Calculated properties

At the PBEsol on rescaled r2SCAN geometries level, one argon atom captured by a single vacancy in Ti (P63/mmc, #194) (nearest neighbors of Ar: 12 Ti) (remark: not checked against measurements) shows a binding energy of interstitial Ar to the vacancy (positive if they attract, without zero-point energy) of 2.43 eV and a binding energy of interstitial Ar to the vacancy (positive if they attract, with zero-point energy from r2SCAN) of 2.47 eV.
According to r2SCAN+rVV10 on rescaled r2SCAN geometries, the bound Ar–vacancy pair, with the vacancy on the Al site, in IrAl (Pm-3m, #221) (Ar coordinated by 8 Ir and 6 Al) (remark: not checked against measurements; the real crystal is probably full of vacancies, unlike this ideal one; the small cell strains the interstitial, raising its energy) has a binding energy of interstitial Ar to the vacancy (positive if they attract, without zero-point energy) of 7.64 eV and a binding energy of interstitial Ar to the vacancy (positive if they attract, with zero-point energy from r2SCAN) of 7.65 eV.